optB88-vdW//rev-vdW-DF2 run on Co(CH2CHCH2)(CO)* → Co(CH2CHCH2)* + CO* on Co/Si-terminated CoSi(100) (remark: this method puts whole depositions too far uphill) finished: reaction energy (each species adsorbed separately) = -0.16 eV
rev-vdW-DF2 with HSE06 band edges run on beta-MoSi2 in P6222, interstitial C, with the pure elements as reservoirs (remark: an unsure finite-size correction; a lower state may be missing; not checked against measurements) finished: formation energy with Fermi level in mid gap = 4.37 eV, most stable charge with Fermi level in mid gap = -2 e
HSE06 at r²SCAN's lattice run on wurtzite aluminum nitride, pair made of lithium substituting for aluminum and interstitial hydrogen, charge 0, Cs but nearly C3v symmetry, local vibrational mode: the only one, mainly a stretch of N-H finished: harmonic wavenumber = 3563 cm-1
HSE run on single Si vacancy in the near-interface region of Si4O5N2 on (001)-oriented Si, at a depth of 1.8 Å in the Si from interface 2, site bound to 4 Si, Fermi energy at the Si valence band edge, Si as reference state (remark: one site in one model; not checked against measurements) finished: formation energy (charge +2) = 3.57 eV